First-principles data

Q: What does r²SCAN+rVV10 give for the reaction O-H* + VOCl3 → O-VCl3(OH)* (addition across a double bond) on silanol-terminated SiO₂(101) in the α-cristobalite structure, αOH = 4.9 OH/nm² (single silanols only) (periodic surface cell, 1.63 nm²) (remark: not checked against measurements)?
A: The adsorption energy of the reactant before it reacts (negative values mean binding) is -0.52 eV and the E(product) − E(separated reactants) is -0.16 eV.